DFT results

harmonic transition-state theory on optB88-vdW//rev-vdW-DF2 predicts that the surface reaction SiHCl₃_ad → SiHCl₂_ad + Cl_ad on Si-terminated TaSi₂(10-12) in the presence of 7.9 coadsorbed Br per nm² (1.53 nm² surface supercell) (remark: the same calculation in rev-vdW-DF2 missed its lab check on clean surfaces' barriers; the surface itself rearranges; the layer has a lower arrangement that the search missed; the layer rearranges into a higher form than its reference, and a lower one may exist; may include a further rebuilding of the surface; only an estimate, as no saddle converged) has a log10 k_fwd (s⁻¹) at 200 °C of -14.7, a log10 k_fwd (s⁻¹) at 300 °C of -10.1 and a log10 k_fwd (s⁻¹) at 400 °C of -6.9. PBEsol gives the 8-formula-unit SrHfO₃ perovskite supercell with 1 Zn substituted for Hf and 2 La for Sr (most favorable arrangement found, cell and ions relaxed, space group P1, pseudo-cubic axes with a ≤ b ≤ c, monodomain fixed-strain response at 0 K) (remark: the same calculation in r2SCAN+rVV10 missed its lab check) a lowest principal static k-value of 28.4, a principal static dielectric constant ε2 (ε1 ≤ ε2 ≤ ε3) of 28.8 and a largest principal zero-frequency dielectric constant of 31.4. LDA + Kubo-Greenwood on PBEsol geometries predicts that randomly distributed O interstitials in TiSi₂ (space group Cmcm, #63) (6.1 per 100 lattice sites, begun on the site that a later DFT search found, atoms at rest, averaged over directions) (remark: not checked against measurements) has an electrical resistivity in the T → 0 limit of 127 micro-ohm cm and a residual resistivity per unit defect concentration of 21 μΩ cm per % of sites. transition-state theory with Eckart tunneling on ωB97M-V//ωB97X-D3(BJ) predicts that the gas-phase protolysis Ti(N(CH3)2)2Cl2 + HCOOH → Ti(N(CH3)2)2(HCOO)Cl + HCl (remark: this method missed its lab check on rates; a lower saddle may exist) has a log10 of the bimolecular rate constant in cm³/(molecule·s) at 100 °C (high-pressure limit) of -16.2, a log10 of the bimolecular rate constant in cm³/(molecule·s) at 200 °C (high-pressure limit) of -16.0, a log10 of the bimolecular rate constant in cm³/(molecule·s) at 300 °C (high-pressure limit) of -15.9 and a log10 of the bimolecular rate constant in cm³/(molecule·s) at 400 °C (high-pressure limit) of -15.7. r²SCAN+rVV10 gives a Si atom (bonded to 3 C and Cl) of intact adsorbed SiMe3Cl on unfunctionalized (0001) face of hexagonal La₂O₃ (0.83 nm⁻² coverage) (remark: at best metastable, as a reacted form is lower) a d_min(Si–C) of 1.86 angstrom, a longest Si–C bond length of 1.87 angstrom, a silicon–chlorine bond length of 2.11 angstrom and a height h above the top non-H atom of the adsorbate-free slab of 3.3 angstrom. r²SCAN ΔSCF gives an O atom (neighbours Ga at 1.85 Å (which has 4 O), Ga at 1.87 Å (4 O), In at 2.12 Å (5 O); 2.42 Å from the defect) at an O vacancy (charge +2; the missing O was bonded to 2 In and 1 Ga; nearest metals Ga at 2.1 Å, In at 2.2 Å, In at 2.3 Å, In at 3.2 Å and Zn at 3.3 Å) in amorphous multicomponent oxide with In, Ga and Zn cations in a mole ratio of 3:1:1 (remark: not checked against measurements; a learned potential made the glass; includes a lasting rearrangement of the glass; without the cell's charged background, about 0.2 eV higher per unit of positive charge) an O 1s core-level shift (CLS) from the mean O binding energy in the pristine film of 0.65 eV. RPBE//r²SCAN+rVV10 gives the reaction RuO4 → RuO3* + O* (dissociative adsorption) on pristine Cu(111) surface (surface cell area 0.88 nm²) (remark: r2SCAN+rVV10 missed its lab check on barriers; a higher saddle may lie on the way; a structure isn't fully relaxed; the saddle covers only a later part of the step; the saddle covers only part of the step) a reverse activation energy of 0.20 eV. ωB97M-V/C-PCM//B3LYP-D4 gives H₃PO₄-assisted hydrolysis of the Si-O bond in the Si(OH)₃-OSi(CH₃)₃ cluster model of a silylated oxide or low-k film, in aqueous solution (3 additional explicit water molecules, 1 M etchant, associative mechanism) (remark: this method missed its lab check; the change with temperature is unreliable) a per-bond log10 TST rate (rate in s⁻¹) for 1 M etchant at T = 80 °C of -3.1 and a per-bond log10 TST rate (rate in s⁻¹) for 1 M etchant at T = 160 °C of -2.3. HSE06 gives Au on Si's site next to interstitial vanadium (V, which isn't a vacancy) in diamond cubic Si (space group Fd-3m) (net spin 2 μB at charge 0 and 3 μB at charge -1) (remark: such barriers missed their lab check, and real ones can be far lower) a Marcus barrier for electron capture in charge state 0 of 0.22 eV. r²SCAN + Kubo-Greenwood on PBEsol geometries gives randomly placed Pd atoms on Ru sites in RuAl (space group Pm-3m) (2.8 per 100 lattice sites, or 6% of the Ru sites, atoms at rest, averaged over directions) an electrical resistivity in the T → 0 limit of 5.8 micro-ohm cm and a residual resistivity per unit defect concentration of 2.0 μΩ cm per % of sites. r2SCAN gives B trapped at a vacancy of N in V2N (space group P-31m) (the lowest of the inequivalent N sites, B next to 6 V) (remark: rough, from a coarse k-mesh) a V_rel of 3.1 Å^3. LAK on r²SCAN geometries gives a Zn atom (bonded to 4 O; to 5 O without the defect; 3.41 Å from the defect) at interstitial H (charge -1; as H on metal; nearest metals Zn at 1.5 Å, Zn at 1.8 Å, Zn at 1.9 Å, Zn at 2.9 Å and Zn at 3.4 Å) in amorphous multicomponent oxide with In, Ga and Zn cations in a mole ratio of 2:1:3 (remark: such values missed their lab check; a learned potential made the glass; usually not the lowest form at this charge; includes a lasting rearrangement of the glass; the sign means little, as η is near 1) an electric quadrupole interaction constant C_Q(⁶⁷Zn) of 30.7 MHz. r²SCAN+rVV10//rev-vdW-DF2 gives the reaction MoHCp(CO)3* + O* → MoH(cyclo[CCHCHCHCH])(CO)3* + OH* on Mo(110) precovered with 11.4 O per nm² (1.75 nm² cell) (remark: the same calculation in rev-vdW-DF2 missed its lab check on clean surfaces' barriers; the layer has a lower arrangement that the search missed; the barrier may be far too high, as the path may not begin at the reactant's lowest pose; the layer rearranges into a higher form than its reference, and a lower one may exist; the clean surface's cell may differ in width) a ΔETS relative to the clean surface (gas-phase reference for both) of 2.78 eV. ωB97X-D3(BJ) gives gaseous ScCp2(SH)⁺ (doublet, cation of: bis(cyclopentadienyl)(sulfanyl)scandium) a Hirshfeld charge of the scandium atom of 0.47 e, a least positive Hirshfeld charge on one cyclopentadienyl ligand of 0.14 e, a most positive Hirshfeld charge on one cyclopentadienyl ligand of 0.23 e, a SH group Hirshfeld charge of 0.16 e, a spin population (Hirshfeld) of the scandium atom of 0.00 and a lowest Hirshfeld spin population on one cyclopentadienyl ligand of 0.05. r²SCAN+rVV10 on rev-vdW-DF2 geometries predicts that an ordered monolayer of the thiol C11H24OS (R-SH → RS* + H*, R = 11-hydroxyundecyl, H* on a surface anion) on unpassivated (110) face of rutile-structured SnO₂ (remark: not checked against measurements; sensitive to the slab's thickness; a small difference, which magnifies errors) has a differential reaction energy per molecule from 2.33 to 3.11 molecules/nm² (negative = favorable) of -2.9 eV and a differential reaction energy per molecule from 3.11 to 4.66 molecules/nm² (negative = favorable) of -0.9 eV. r²SCAN+rVV10 predicts that the reaction AlCl3 → AlCl2* + Cl* (dissociative adsorption) on pristine Co(0001) surface (surface cell area 0.84 nm²) (remark: not checked against measurements) has an adsorption energy before reaction (negative if bound) of -2.10 eV and a best-site reaction energy, separated reactants to product (best of the sites found) of -2.28 eV. B2GP-PLYP-D3(BJ)//ωB97X-D3(BJ) predicts that the gas-phase ion-pair formation e⁻ + GeCl3(hfac) → GeCl3⁺ + hfac⁻ + e⁻ (hfac: hexafluoroacetylacetonato) (remark: not checked against measurements) has an Eth (thermochemical, 0 K) of 7.47 eV. rev-vdW-DF2 gives CoCl_ad on the CoSi(100) facet terminated by both Co and Si and already bearing CH₃ at a surface density of 6.8 nm⁻² (1.17 nm² surface supercell) (remark: the layer rearranges into a higher form than its reference, and a lower one may exist) an adsorbate net charge from Bader charge analysis of -0.44 e, a change in surface work function after adsorption of 0.11 eV and a highest harmonic vibrational frequency of the adsorbate of 336 cm⁻¹. ωB97M-V/C-PCM//B3LYP-D4 predicts that the solution-phase reaction S(O)₂(OH)(OOH) + Si(GeH₃)₄ → H₂SO₄ + Si(GeH₃)₃(OGeH₃) (solvent: water) (undissociated species, c = 1 mol/L, pure H2O as implicit solvent only) (remark: checked against only a few measurements) has a ΔrG(25 °C) of -418.0 kJ mol⁻¹. LAK on r²SCAN geometries predicts that an O atom (bonded to 1 In and 2 Zn; 3.78 Å from the defect) at an O vacancy with one H 3.5 Å away (charge -1; as H on metal; the missing O was bonded to 2 In and 1 Zn; the metals nearest to the vacant site are In at 1.6 Å, Zn at 1.7 Å, Zn at 1.8 Å, In at 3.6 Å and Zn at 4.0 Å) in amorphous multicomponent oxide with In, Ga and Zn cations in a mole ratio of 2:1:2 (remark: such values missed their lab check; a learned potential made the glass; metals trap two of the electrons, and in HSE06 such forms are almost never as stable as charge +1) has a ¹⁷O C_Q of 4.57 MHz. B3LYP-D4/C-PCM predicts that INT2 for Si–O cleavage by H₃PO₄ in the SiO₂ cluster model Si(OH)₃-OSi(OH)₂F in aqueous solution (3 further explicit waters, etchant at 1 mol/L, associative path; at this point: adduct) has a length of the Si–O bond to the leaving group of 1.664 angstrom. B2GP-PLYP-D3(BJ)//ωB97X-D3(BJ) predicts that the gas-phase dissociative ionization e⁻ + MnCp(CO)(CNMe) → MnCp(CO)⁺ + CNMe + 2 e⁻ (CNMe: methyl isocyanide) (remark: not checked against measurements; a ground state's spin is unsure; spin-contaminated) has an Eth (thermochemical, 0 K) of 7.11 eV. harmonic transition-state theory on rev-vdW-DF2 gives the reaction Hdmap* → dmap* + H* on Al/Cu-terminated θ-CuAl2(101) (Hdmap: 1-dimethylamino-2-propanol, dmap: 1-dimethylamino-2-propoxide) (remark: this method missed its lab check on barriers) a log10 k_fwd (s⁻¹) at 200 °C of 11.3, a log10 k_fwd (s⁻¹) at 300 °C of 11.7, a log10 k_fwd (s⁻¹) at 400 °C of 11.9, a log10 of the site-normalized backward rate constant in s⁻¹ at unit coverages, 300 °C of 2.9 and a log10 of the reaction probability per gas-surface collision at 300 °C of 0.0. ωB97X-D3(BJ) predicts that the gas-phase protolysis ReCl5 + HN(CH3)2 → Re(N(CH3)2)Cl4 + HCl has a length of the reacting Re–Cl bond in the first reactant of 2.29 angstrom, a Mayer bond order in reactant 1 of the Re–Cl bond involved in the reaction of 1.04, a net charge on the Re atom in reactant 1 by Hirshfeld partitioning of 0.46 e, a r(H-N) for the reacting bond of reactant 2 of 1.01 angstrom and a BO_Mayer(H–N) of the reacting bond in reactant 2 of 0.98. HSE06 gives magnesium-site lithium in MgO (charge 0, spin 1/2, about C4v symmetry, nucleus: O with 6 Mg at 2.08 to 2.14 Å, 2.94 Å from the atom with the most spin, mean of 4 alike) (remark: HSE06, which gave the structure, may spread the hole too far) a principal component of A(¹⁷O) with the smallest absolute value of 3.89 MHz, an intermediate-magnitude principal value of the ¹⁷O hyperfine tensor of 3.92 MHz, a ¹⁷O HFC principal value Aii (greatest in magnitude) of -14.3 MHz and an A_iso^core(¹⁷O) of 4.96 MHz. HSE06 predicts that interstitial Cl in rhombohedral Bi2Se3 (space group R-3m) (remark: a lower state may be missing; the guest may have taken a host atom's site; this method missed its lab check) has a lowest charge state that is stable of -1 e. ωB97M-V/SMD//B3LYP-D4 gives Ge–Ge scission by F⁻ in aqueous media (germanium modeled as the GeH₂(GeH₃)–GeH₃ cluster) (1 M etchant, +6 explicit H2O, direct reaction, no adduct formed) (remark: this method missed its lab check; ωB97M-V's barriers for Ge and SiGe are far above those from measured etch rates) a gas-phase electronic component of the free-energy barrier at 25 °C of 64.6 kJ mol⁻¹, a continuum solvation component of the Gibbs free energy barrier at 25 °C of 44.2 kJ mol⁻¹, a vibrational zero-point term in the activation Gibbs energy at T = 25 °C of -13.2 kJ mol⁻¹, a thermal enthalpy term ΔH‡_therm of the Gibbs energy of activation at 25 °C of 3.3 kJ mol⁻¹ and a −TΔS contribution to ΔG‡ at 25 °C of 46.7 kJ mol⁻¹. HSE06 (relaxed in HSE06) predicts that interstitial H in amorphous In-Al-Zn oxide (In:Al:Zn = 3:1:2) (mean over samples) (remark: a learned potential made the glass; the activation energy is too high, to judge by measurements on In-Ga-Zn oxides) has a migration energy for long-range transport measured from the global-minimum site, charge state +1 of 1.37 eV. TASK gives a missing O atom with added N near the SiO₂/Si(001) interface (model 3) (within non-crystalline SiO₂, 5.6 Å from interface no. 1) (remark: one site in one model; shallow levels aren't counted) a stable defect charge state q from VBM to CBM of Si of -1 e. HSE06-D3(BJ)//r²SCAN+rVV10 predicts that the etch step (*Ge)Ge(OH)3 + H2O(g) → *GeH + Ge(OH)4(g) (H2O breaking the last Ge-Ge back bond; once the site has reacted with 2 H2O) on (2×1) Ge(100) with one hydrogen atom chemisorbed on each atom of the surface dimers (1.28 nm² supercell) (remark: not checked against measurements; may include the relief of strain in an etched pit) has a relative energy of the separated products (separated reactants = 0) of 0.39 eV, a reaction energy ΔEr (free reactants to adsorbed products, desorption excluded) of -0.19 eV and a desorption energy E_des of the volatile product of 0.58 eV. r²SCAN + T-matrix and Boltzmann transport gives aluminum-site hafnium in AlSb (defect charge +1, concentration 1e20 cm⁻³, carrier-phonon scattering not included) (remark: this method missed its lab check on dopants that give free carriers; the defect's scattering is probably a little low) a kL (T = 300 K, boundary scattering length 20 nm) of 4.22 W/(m·K), a kL (T = 300 K, boundary scattering length 100 nm) of 8.17 W/(m·K) and a kL (T = 300 K, boundary scattering length 1000 nm) of 13.3 W/(m·K). rev-vdW-DF2 predicts that the reaction cyclo[C(CH3)(SiI2)CHCHCHCH]* → (MeCp)* + SiI2* on Si-terminated ZrSi2(021) (axes c < a < b) (remark: this method missed its lab check) has an activation energy from the adsorbed reactant of 0.33 eV.